Calculated properties

r²SCAN on HSE06 geometries gives a defect pair of substitutional O on the N site and substitutional Ca on the Al site (O_N–Ca_Al) in w-aluminum nitride (charge +1, spin 1/2, about C1 symmetry, nucleus: Al with 4 N at 1.86 to 1.94 Å, 1.94 Å from the atom with the most spin) (remark: the isotropic part lacks core polarization) an isotropic ²⁷Al hyperfine coupling a of -21.3 MHz and an axial ²⁷Al hyperfine coupling b (A∥ = a + 2b) of 0.80 MHz.